Calculated properties

Calculations on ScTe (space group No. 194) with r²SCAN+rVV10 yield a plasma frequency along a of 2.56 eV, a plasma frequency along b of 2.56 eV, a plasma frequency along c of 1.77 eV and a highest plasma frequency of any direction of 2.56 eV. With r²SCAN, we obtain for CsHfZr$_{3}$As$_{2}$Te$_{4}$ (space group No. 6) a plasma frequency along a of 3.68 eV, a plasma frequency along b of 3.43 eV, a plasma frequency along c of 0.33 eV and a ratio of the middle to the lowest plasma frequency of 10.5. Calculations on Y$_{2}$AsTe (space group No. 166) with r²SCAN+rVV10 yield a plasma frequency along a of 4.41 eV, a plasma frequency along b of 4.41 eV, a plasma frequency along c of 3.13 eV and a highest plasma frequency of any direction of 4.41 eV.